We ran r2SCAN on an N vacancy near the interface of Al2O3 on Al0.25Ga0.75N(0001) (1.5 Å into the Al0.25Ga0.75N from interface 1, the Ga face, (0001), of Al0.25Ga0.75N against Al2O3) (remark: one site in one model; a metastable level in HSE06; the defect moves or rebonds away from this site; includes a wider rearrangement of the stack; an unsure charge correction; the same calculation in HSE06 missed its lab check) and found that its ε(+2/+1) − E_VBM, Al0.25Ga0.75N is 1.12 eV.